Calculated properties

| Formula | Symmetry | Case | Theory | Remark | Result |
|---|---|---|---|---|---|
| SrTiO3 (perovskite) | - | (001) film at +1% biaxial strain, space group Ima2, pseudocubic axes a ≤ b | DFT-PBEsol | not checked against measurements; the cell is polar, so this may be a frozen ferroelectric's response; omits the quantum motion that keeps real SrTiO3 non-polar | formal-charge ionic polarization 19.5 μC/cm² |
| a-InGaZnO4 at a low density of 5.53 g/cm³ | - | Ga atom (bonded to 4 O; 3.59 Å from the defect) at interstitial H (charge -1; as H on metal; nearest metals In at 2.0 Å, In at 2.0 Å, Zn at 2.4 Å, Zn at 2.9 Å and In at 3.1 Å) | LAK on r2SCAN geometries | such values missed their lab check; a learned potential made the glass; usually not the lowest form at this charge | quadrupole interaction constant C_Q of the ⁷¹Ga nucleus 12.2 MHz |
| gas-phase reaction PtF2 → PtF + F | - | - | PBE0-D3(BJ) | not checked against measurements; spin-orbit coupling is treated only roughly | BDE_298 428.2 kJ mol⁻¹; reaction entropy ΔS_r (298 K, 1 bar) 141 J/(mol K) |
| one Cr atom on a free-standing trigonal-prismatic (1H) MoSe2 monolayer with two adjacent Se top-bottom pairs missing | - | at the minimum-energy position | r2SCAN+rVV10 | - | vertical distance from the sheet midplane 1.71 angstrom; Bader effective charge of Cr, positive for electron loss 0.84 e; m_Hirshfeld(Cr) 3.54 μ_B; spin moment of the whole cell (N↑ − N↓) 4 μ_B; nearest-neighbour Cr–Se distance 2.46 angstrom; nearest-neighbour Cr–Mo distance 2.60 angstrom |
| monoclinic hafnium oxide | P2_1/c, #14 | complex formed by a Ti dopant on a Hf site and interstitial H, ground-state configuration in each charge state | DFT-HSE06 | the pair may not be bound; the supercell may bias an open shell's anisotropy; it may have changed its form; not checked against measurements | E_form(ε_biax = -2%) − E_form(ε_biax = 0), (001) plane, q = -2, E_F = E_V 154 meV |
| fluorine at a coherent Σ3 (111)[1-10] twin boundary in face-centered cubic copper | - | sitting substitutionally on Cu positions, solute excess counted as 1.51 solute atoms per nm² | DFT-r2SCAN | the solute's site lies off the boundary plane | d_min(F-Cu) 2.29 angstrom; net atomic charge of the F solute from Bader analysis -0.75 e; GB expansion along the plane normal, referenced to the clean GB 0.02 angstrom |
| alpha-germanium telluride | - | Ru dopant on a Ge site | r2SCAN+rVV10 with HSE06 band edges | spin-orbit coupling matters here, and is left out; less sure for a partly filled d or f shell; this method missed its lab check | trap level E_t − E_v (0/3-) 0.38 eV; trap depth E_c − E_t (0/3-) 0.34 eV |
| CHC on Rh(111) | - | slab area 1.01 × 10⁻¹⁴ cm² per cell | optB88-vdW//rev-vdW-DF2 | the surface itself rearranges | adsorbate formation energy averaged over the layer, 4.0 nm⁻², with chemical potentials set by CH4(g) and H2(g) 2.62 eV; adsorbate formation energy averaged over the layer, 5.0 nm⁻², with chemical potentials set by CH4(g) and H2(g) 2.72 eV; adsorbate formation energy averaged over the layer, 6.0 nm⁻², with chemical potentials set by CH4(g) and H2(g) 2.80 eV; adsorbate formation energy averaged over the layer, 7.0 nm⁻², with chemical potentials set by CH4(g) and H2(g) 2.90 eV; adsorbate formation energy averaged over the layer, 7.9 nm⁻², with chemical potentials set by CH4(g) and H2(g) 3.10 eV; adsorbate formation energy averaged over the layer, 8.9 nm⁻², with chemical potentials set by CH4(g) and H2(g) 3.27 eV |
| near-interfacial H_i defect in an a-HfO2/a-In2O3 stack | - | 6.8 Å from interface 2 in a-In2O3, bonded to 1 O for q = +1 and to 2 In for q = -1 | HISS | one site in one model; one charge is only metastable; its depth differs with its charge; the same calculation in HSE06 missed its lab check | E(+1/-1) − E_V, with E_V of amorphous In2O3 4.46 eV |
| zinc blende GeSi | F-43m, #216 | interstitial H, ordered approximant, net defect charge -1 e, 1×10²⁶ defects/m³, e-ph scattering omitted | HSE06 (partly with r2SCAN force constants) + T-matrix and Boltzmann transport | the same calculation in r2SCAN missed its lab check on dopants that give free carriers; from a small supercell, whose images affect the defect strongly; the real, disordered material conducts heat much less well | mean defect-induced phonon scattering rate at 0.5 THz 0.0051 ns⁻¹; mean defect-induced phonon scattering rate at 1 THz 0.089 ns⁻¹; mean defect-induced phonon scattering rate at 1.5 THz 0.55 ns⁻¹; mean defect-induced phonon scattering rate at 2 THz 2.8 ns⁻¹; mean defect-induced phonon scattering rate at 3 THz 45 ns⁻¹; mean defect-induced phonon scattering rate at 4 THz 24 ns⁻¹ |
| (101) surface of α-cristobalite SiO2 with a single-silanol density of 4.9 nm⁻² | - | N atom (in C7H12HfNS; bonded to 2 C and Hf) of the adsorbed product of the step O-Hf(C5H5)(NMe2)2* + H2S → O-Hf(C5H5)(NMe2)(SH)* + HNMe2 (earlier: HfCp(NMe2)3 binds at O-H and loses NMe2 as HNMe2), at a coverage of 0.61/nm² | r2SCAN on r2SCAN+rVV10 geometries | the product may have lower forms | net Bader charge of the nitrogen atom in the ground state -1.31 e; net Bader charge of the core-ionized nitrogen atom, core-hole charge included -1.20 e; number of electrons gained by the adsorbate on core-hole formation from Bader analysis, which overestimates the charge transfer 0.11 |
| zirconium nitride | Fm-3m, #225 | interstitial Co | RPBE on r2SCAN geometries | not checked against measurements | heat of solution of Co from bulk cobalt 5.79 eV |
| adsorbed H2 on a bare α-Al2O3 (0001) surface | - | 0.73 intact molecules per nm² | r2SCAN+rVV10 | - | surface deformation energy 0.03 eV; adsorbate preparation energy 0.00 eV; interaction energy between the distorted adsorbate and distorted surface -0.26 eV; E_c^nl contribution to E_ads -0.05 eV; ΔE_ZPE on adsorption 0.11 eV; harmonic wavenumber of the highest-frequency adsorbate mode 4234 1/cm |
| antiparallel PtS2/HfS2 heterobilayer with AbC BaC stacking (PtS2 on top) | - | sites labeled bottom to top, uppercase for anions and lowercase for cations, strained to the same lattice parameter | rev-vdW-DF2 with spin-orbit coupling | not checked against measurements | E_VBM − E_vac (top-side vacuum, k at 0.30 of Γ→K) -6.349 eV; layer 1 contribution to the VBM (layers counted from the bottom) 16 %; layer 2 contribution to the VBM (layers counted from the bottom) 84 %; CBM energy at the M point referenced to the top-surface vacuum level -5.595 eV; layer 1 character of the conduction-band minimum (bottom layer = 1) 99 %; layer 2 character of the conduction-band minimum (bottom layer = 1) 1 % |
| amorphous In-Ga-Zn oxide (In:Ga:Zn = 1:4:1) | - | O atom (bonded to 2 Ga and 1 Zn; 3.61 Å from the defect) at an O vacancy (charge 0; the missing O was bonded to 3 Ga; nearest metals Ga at 1.5 Å, Ga at 1.7 Å, Ga at 2.3 Å, Ga at 3.1 Å and Zn at 3.1 Å) | DFT-r2SCAN | not checked against measurements; a learned potential made the glass; with the core hole its sign may differ | initial-state O 1s core-level binding energy shift relative to the O average in the defect-free film -0.76 eV; initial-state O 1s core-level binding energy shift relative to the same atom in the defect-free structure -0.13 eV |
| a-Si3N4 slab terminated by NH2 (4.3 nm⁻²) and NH (4.3 nm⁻²) | - | reaction N-H* + MoCl5 → N-MoCl4* + HCl at a full inhibitor layer of trichloro(propyl)silane (bound by Si(nPr)Cl3 + H* → SiC3H7Cl2* + HCl; 2.6 per nm²), less one molecule per cell,, 1.16 nm² surface unit cell, gas-phase pressure of 10 Pa | transition-state theory on r2SCAN+rVV10 | not checked against measurements; from a constrained structure, not a true saddle; its edge-sharing tetrahedra may be unusually reactive; one patch of a glass that a learned potential made; the separated products may be too high; the slab has a lower form; with estimated vibrations | log10 of the net rate per site in s⁻¹ at 250 °C, ignoring competing reactions -6.5; log10 of the net rate per site in s⁻¹ at 400 °C, ignoring competing reactions -5.5; log10 of the net rate per site in s⁻¹ at 550 °C, ignoring competing reactions -4.9 |